Calculated properties

[PBE0-D3(BJ) on r²SCAN+rVV10 geometries] amorphous phase of Al2SiO5, reaction Al-O + H2 → Al-H + H-O of one molecule with one Al-O bond, lowest obtained in a survey of bonds of the same type (remark: the same calculation in r2SCAN+rVV10 missed its lab check on reaction energies; a learned potential made the glass; the search is unsure in glasses with a metal; the attacked bond doesn't fully break): net reaction energy E_rxn (reference: molecule in vacuum and empty glass matrix, negative values favorable) = 0.16 eV
[hybrid DFT (HSE06)] baddeleyite (ZrO2), Ga atom occupying a Zr lattice site paired with a La atom occupying a Zr lattice site, charge -1, spin 1/2, about C1 symmetry, nucleus: O with 1 Ga at 1.93 Å, 1 O at 2.12 Å, 1 Zr at 2.13 Å and 1 La at 2.48 Å, 2.12 Å from the atom with the most spin (remark: this charge is never the stable one): a_iso(¹⁷O) = -68.1 MHz, ¹⁷O dipolar hyperfine coupling T (A∥ = a_iso + 2T) = -76.0 MHz, site spin magnetisation (Voronoi-cell integration) = 0.469 electrons, integrated s spin density inside the atomic PAW sphere = 0.011 electrons, p-orbital spin population in the atom's PAW sphere = 0.402 electrons
[r²SCAN on HSE06 geometries] zinc-blende InP [F-43m], In antisite on the P site, charge +3, spin 1/2, about Cs symmetry, nucleus: P with 4 In at 2.56 to 2.60 Å, 3.31 Å from the atom with the most spin, mean of 2 alike (remark: this charge is never the stable one; the isotropic part lacks core polarization): A_iso(³¹P) = 127 MHz, anisotropic part of the ³¹P hyperfine tensor, (A∥ − a_iso)/2 = 25.6 MHz
[transition-state theory on HSE06-D3(BJ)//r²SCAN+rVV10] Ge(100)-(2×1), with one H on each dimer atom, etch step (*Ge)2(*GeH)Ge• + SF4(g) → (*Ge)2(*GeH)GeF + SF3(g) (the dangling bond taking F from SF4), 1.28 nm² cell (remark: this method missed its lab check on barriers; semilocal DFT tends to lower or remove radicals' barriers): log10 of the elementary-step rate per free surface site in s⁻¹ from the gas at p = 1 Torr and T = 25 °C = -2.5, log10 of the elementary-step rate per free surface site in s⁻¹ from the gas at p = 1 Torr and T = 250 °C = -0.6, log10 of the elementary-step rate per free surface site in s⁻¹ from the gas at p = 1 Torr and T = 600 °C = 0.7, base-10 logarithm of the first-order rate constant in s⁻¹ for reaction of the adsorbed reactant at 25 °C = 2.8, base-10 logarithm of the first-order rate constant in s⁻¹ for reaction of the adsorbed reactant at 250 °C = 7.2, base-10 logarithm of the first-order rate constant in s⁻¹ for reaction of the adsorbed reactant at 600 °C = 9.5
[rev-vdW-DF2] a 3-atom Pt cluster on monolayer MoSe2, lowest form found, unreacted with the surface (remark: the same calculation in r2SCAN+rVV10 missed its lab check; the program warned about an electronic state): Eb = (E_slab + n E_atom − E_cluster/slab)/n = 3.52 eV
[DFT (r2SCAN)] Be-doped 3C-SiC (F-43m, 7.6×10²⁰ cm⁻³, 1.56% of Si sites substituted), periodic dopant array, charge state q = 0, cell fixed to the undoped r2SCAN lattice, local symmetry 3m (remark: not checked against measurements; another form is close in energy, and other methods may prefer it): change in the hole Fermi energy due to spin-orbit coupling (measured down from the valence band edge, rigid-band undoped host, same hole count) = 0.005 eV
[hybrid DFT (HSE06)] ZrSiO4 [I41/amd], F on O's site next to Y on Zr's site, charge +1, spin 1/2, about C1 symmetry, nucleus: O with 1 Si at 1.67 Å, 1 Zr at 2.20 Å and 1 Y at 2.62 Å, with the most spin: a_iso(¹⁷O) = -53.3 MHz, ¹⁷O dipolar hyperfine coupling T (A∥ = a_iso + 2T) = -89.8 MHz, ¹⁷O quadrupole coupling constant = -9.67 MHz, asymmetry parameter η = 0.75, site spin magnetisation (Voronoi-cell integration) = 0.569 electrons, integrated s spin density inside the atomic PAW sphere = 0.011 electrons
[r²SCAN+rVV10] bare Ti(0001), reaction N2H4 → NHNH2* + H* (dissociative adsorption), 1.19 nm² cell (remark: r2SCAN+rVV10's magnetism here may be an artefact): TS bond length of the H–N bond that is cleaved = 1.22 Å, lower bound on the imaginary frequency of the transition state = 901 cm⁻¹
[rev-vdW-DF2] Co(Me-amd)2 adsorbed on Co/Si-terminated CoSi(100) precovered with 2.6 N(CH3)2 per nm², 1.56 nm² cell, Me-amd: N,N'-dimethylacetamidinate: maximum C-C bond length within the adsorbate = 1.52 Å
[PBEsol on HSE06 geometries] zinc-blende GaAs [F-43m], Si on As's site next to Zn on Ga's site, charge -1, spin 1/2, about C3v symmetry, nucleus: As with 4 Ga at 2.45 to 2.46 Å, 8.05 Å from the atom with the most spin, mean of 3 alike (remark: the isotropic part lacks core polarization; in a test radical the isotropic part was over 25% off the all-electron value): A_iso(⁷⁵As) = 7.97 MHz, axial component T of the As-75 hyperfine tensor (A∥ = a_iso + 2T) = 5.31 MHz
[DFT (r2SCAN)] alpha-quartz SiO2 [P3_221], C atom occupying an O lattice site paired with a C atom occupying a Si lattice site, energetically preferred configuration in each charge state (remark: the supercell may bias an open shell's anisotropy; not checked against measurements): rate of change of the formation energy with equibiaxial tensile strain in (001), charge +1, Fermi level at the top of the valence band = 169 meV/%, strain derivative of the defect formation energy for uniaxial stress along [100] (tensile strain positive), charge state +1, EF at the VBM, minimum over defect orientations = 39 meV/%, upper limit over orientations of the formation energy vs. tensile strain slope, uniaxial stress along [100], charge +1, Fermi energy at the valence band edge = 130 meV/%
[hybrid DFT (HSE06)] wurtzite GaN [P63mc], Fe on Ga's site next to O on N's site, charge 0, spin 2, about Cs symmetry, nucleus: Fe with 3 N at 1.98 to 2.07 Å and 1 O at 2.20 Å, part of the defect and with the most spin: site spin magnetisation (Voronoi-cell integration) = 3.651 electrons, integrated s spin density inside the atomic PAW sphere = 0.028 electrons, p-orbital spin population in the atom's PAW sphere = 0.058 electrons, d-orbital spin population in the atom's PAW sphere = 3.461 electrons